Co6Ga5Al (space group Cmmm) by r2SCAN meta-GGA → density of states within about 0.4 eV of the Fermi level 0.563 states/eV per atom
Mn3Co2Pt3Ni4 (space group P2/m), +2.25% shear strain between [100] and [010] by vdW-DF2 → density of states within about 0.4 eV of the Fermi level 1.200 states/eV per atom, spin polarisation near the Fermi level 2.08 %, largest spin moment on one atom 3.259 μB
Sc$_{2}$CrNi$_{9}$ (space group P4/mmm, #123), +1% uniaxial strain along [001] by DFT (PBEsol) → density of states within about 0.4 eV of the Fermi level 0.859 states/eV per atom, spin polarisation near the Fermi level 30.12 %, largest spin moment on one atom 1.161 μB, energy relative to the unstrained cell 0.544 meV/atom, uniaxial stress, positive in tension 1.691 GPa
CoIrAl (space group F-43m), spins 120° spiral by DFT (PBEsol) → density of states within about 0.4 eV of the Fermi level 1.132 states/eV per atom, largest spin moment on one atom 1.636 μB, energy relative to the parallel start 148.5 meV per Co atom
NbMo$_{3}$SSe$_{7}$ (space group Pm, #6) by r²SCAN+rVV10 → density of states within about 0.4 eV of the Fermi level 0.291 states/eV per atom
Ti$_{10}$B$_{5}$CSi$_{4}$ (space group Pm, #6), +1% uniaxial strain along [100], other dimensions held by r²SCAN+D3(BJ) → density of states within about 0.4 eV of the Fermi level 0.435 states/eV per atom, energy relative to the unstrained cell 0.894 meV/atom, uniaxial stress, positive in tension 2.414 GPa
NpNi$_{2}$Ge$_{2}$ (space group P4/mmm, #123), +1% uniaxial strain along [001] by DFT (PBEsol) → density of states within about 0.4 eV of the Fermi level 1.796 states/eV per atom, largest spin moment on one atom 3.564 μB
Ta4Co3Ir3Al6 (space group Fmm2), Fmm2 order with 75% unlike pairs by optB88-vdW → density of states within about 0.4 eV of the Fermi level 0.854 states/eV per atom, spin polarisation near the Fermi level -3.50 %, largest spin moment on one atom 0.720 μB